Computed values

[r2SCAN+rVV10] RaTe (space group No. 225): bulk modulus = 30 GPa
[r2SCAN+rVV10] LiRa2PO2N2 (space group No. 36): bulk modulus = 82 GPa
[r²SCAN] Ba3Ge2Se2 (space group No. 13): bulk modulus = 30 GPa
[r2SCAN+rVV10] Sc14Sn3N13 (space group R-3m): bulk modulus = 162 GPa
[r²SCAN] NaCoAl4 (space group No. 51): bulk modulus = 67 GPa
[r2SCAN+rVV10] ScMoAs22Te12Se24 (space group Pm): bulk modulus = 27 GPa
[r2SCAN+rVV10] BaCu2O2 (space group No. 141): bulk modulus = 80 GPa
[r²SCAN] FeRuGe3 (space group No. 116): bulk modulus = 154 GPa